Simulation summary

In experiments on unstrained BaO (Fm-3m), the band gap is 4.2 eV (single crystal). With hybrid DFT (HSE06), we obtain for NaCl-type BaO ((001) in-plane biaxial strain of -1.2%) a computed bandgap energy of 3.17 eV.

Calculations on Cu1 La1 Se2 in Pmma, orthorhombic (at the lattice parameters of LaCuS₂) with hybrid DFT (HSE06) yield a computed bandgap energy of 0.53 eV.

Calculations on MgGeAs2 in Pna21 with TASK yield a computed bandgap energy of 1.78 eV.

With evGW0@PBEsol, we obtain for Bi3 Cs2 K2 Mg4 Sb1 in I4mm, tetragonal a computed bandgap energy of 1.03 eV.